Q: What does DFT (r2SCAN) give for Zr8MnZnCa6O24(0001) surface (R3, No. 146) (on: cation)?
A: The H2O adsorption energy (ΔE_ads) at a cationic metal or metalloid center is -0.77 eV, the NH3 adsorption energy (ΔE_ads) at a cationic metal or metalloid center is -0.93 eV and the ΔΔE_ads(H2O − NH3) at a metal/metalloid ion site is 0.16 eV.

Task: estimate the r²SCAN+U result for Sn7PaCr8GeAs7O48 (Cmm2, No. 35).
Answer: ΔEf -1.96 eV per atom